First-principles data

* cubic AsGa, +2.4% uniaxial strain along [111]: GFN1-xTB (tight binding) strain energy per atom 3.823 meV per atom, uniaxial stress σ (positive in tension) 2.119 GPa
* Ge2Sn4Se5Te (space group P3m1), -0.5% biaxial strain in the (11-20) plane: r2SCAN strain energy per atom 0.281 meV per atom, mean in-plane stress (negative in compression) -0.332 GPa